DFT results

HISS predicts that a Ga vacancy near the interface of SiO2 on GaN(1-100) (1.5 Å into the GaN from interface 2, at a site bonded to 4 N) (remark: one site in one model; the defect moves or rebonds away from this site; the same calculation in HSE06 missed its lab check) has a spacing of the (q/q−1) and (q+1/q) charge transition levels, U_eff = ε(q/q−1) − ε(q+1/q), at q = +3 of 1.29 eV, a spacing of the (q/q−1) and (q+1/q) charge transition levels, U_eff = ε(q/q−1) − ε(q+1/q), at q = +2 of -0.15 eV, a spacing of the (q/q−1) and (q+1/q) charge transition levels, U_eff = ε(q/q−1) − ε(q+1/q), at q = +1 of -0.52 eV and a spacing of the (q/q−1) and (q+1/q) charge transition levels, U_eff = ε(q/q−1) − ε(q+1/q), at q = 0 of 1.25 eV.

HISS predicts that interstitial nitrogen near the Si(001)/SiO$_{2}$ interface (model 2) (1.3 Å into the Si from interface 1, bonded to 3 Si at charge +1, bonded to 3 Si at charge -1, Fermi level at the VBM of Si, against N2 molecules) (remark: one site in one model; includes a wider rearrangement of the stack; the defect moves or rebonds away from this site; not checked against measurements) has an E$_{form}$(q = 0) of -0.13 eV and an E$_{form}$(q = -1) of 0.96 eV.